Simulation summary

Crystal, Symmetry, Case, Method, Remark, Result
TlFeBr3, Pnma, -, GGA-PBEsol, -, magnetic moment 0.80 μB/atom
CsRbLi₂Cd₂Te₄, C222, -, MS2, -, theoretical band gap 1.85 eV
RuCo2PtAl4, Cmmm, "neutral Pt-on-Ru antisite, 32-atom cell, from the pure elements", SevenNet-0 (machine-learned potential), -, formation energy -0.26 eV
MgSiPAs, Cc, "(010) surface, 4.1 Å film", SCAN, -, electron affinity 4.20 eV
ScNiNO, Pmmm, "neutral O-site vacancy, 32-atom cell, from the pure elements", r2SCAN+rVV10, doubtful: it includes the strain energy of another functional's geometry, formation energy 4.46 eV
trigonal Se, P3₁21, "substitutional Mo, 1.85% Mo", BEEF-vdW, -, net spin moment of the cell 2 μB; largest spin moment on one atom 1.383 μB
Gd₂O₃, -, "film, in (112̄0) orientation,, about 7 Å thick", HISS, -, theoretical band gap 4.29 eV
PdPt₃S₄, P4₂/m, "Cl-for-S substitution, 1 in 16", GGA-PBEsol, -, substitution energy 1.36 eV
MgZr₂N₃, Pnma, "(001) surface plane, 14.3 Å film", HSE06, -, density of states within about 0.2 eV of the Fermi level 0.187 states/eV per atom
Zr3Co4Ge4, C2/m, "Zn substituting for Co, 1 in 12", r²SCAN, -, substitution energy 0.13 eV
TiMo₃Ga₂C₂, P3m1, "W-for-Mo substitution (site 2 of 3), 1 in 12", HSE06, -, substitution energy 0.42 eV
Ca₂MgO₃, Immm, "(001) surface plane, 9.8 Å film", MACE-MPA-0 (machine-learned potential), -, surface energy 1.37 J/m2
Mg3V2O8, Cmce, "Ga substituting for Mg (site 2 of 2), 1 in 6", PBEsol+U, -, net spin moment of the cell 1 μB; largest spin moment on one atom 0.520 μB
pyrite-type SiN₂, -, "Na-for-Si substitution, 1 in 16", r2SCAN+D3(BJ)-ATM, -, theoretical widest gap near the Fermi level 5.151 eV; theoretical gap between filled and empty levels 0.000 eV
Co₂PtNi, I4/mmm, "(100) surface plane, 7.2 Å film", r²SCAN, -, surface energy 2.31 J/m2
Sr₉Sn₃O₂, P3̄m1, "Bi-for-Sn substitution (site 2 of 2), 1 in 6", HSE06, doubtful: it includes the strain energy of another functional's geometry, substitution energy -0.07 eV
MoCr₄Ir, F4̄3m, "Au-for-Ir substitution, 1 in 4", GGA-PBEsol, -, density of states within about 0.4 eV of the Fermi level 0.925 states/eV per atom
stannite-type CuMn2InSe4, I-42m, "neutral Mn vacancy, 32-atom cell, from the pure elements", GGA-PBEsol, -, formation energy 1.27 eV
KTl2Br3, Immm, "(010) surface, 16.4 Å film", GGA-PBEsol, -, surface energy 0.10 J/m2
Hf₃MnN, Cmcm, "neutral Mn-site vacancy, 30-atom cell, from the pure elements", GGA-PBEsol, -, formation energy 1.21 eV
CdZnGeO₄, Cmcm, "neutral Zn-site vacancy, 28-atom cell, from the pure elements", r²SCAN, -, formation energy 6.52 eV
Y₄RhNi, C2/c, "(110) surface plane, 12.4 Å film", r²SCAN, -, work function 3.27 eV
Ta5W4Mo, P4/mmm, "(101) surface, 12.6 Å film", rev-vdW-DF2, -, density of states within about 0.2 eV of the Fermi level 0.727 states/eV per atom
AgBC₄N₄, P4̄3m, -, BEEF-vdW, -, theoretical widest gap near the Fermi level 4.439 eV; theoretical gap between filled and empty levels 4.439 eV